Calculated properties

| Crystal | Symmetry | System | Functional | net magnetization [μ_B/atom] |
|---|---|---|---|---|
| monoclinic S3 Se3 Sn2 V1 | #8 | atomically thin sheet, 2 layers | r²SCAN+rVV10 | 0.11 |